crystal & functional & remark & activation barrier from the adsorbed reactant [eV] \\
\hline
the reaction AlH(CH3)2I* → AlH(CH3)2* + I* on Al-terminated Al3Ti(110) & RPBE//rev-vdW-DF2 & a bond is so stretched that an adsorbate may be little more than its pieces; the path may not begin at the reactant's pose & 0.14 \\